Ta3VO8 (Cm) was studied in r2SCAN meta-GGA, where its difference in reflectivity between polarization directions at a wavelength of 633 nm equals 20 points, its ⟨ε_2^inter⟩ (λ = 800–2500 nm) equals 5.4, its ⟨σ_abs⟩/V over the 700–1350 nm band for a small sphere in H₂O equals 13.9 μm² per μm³ and its ⟨σ_abs⟩/V over the 400–700 nm band for a small sphere in H₂O equals 17.0 μm² per μm³.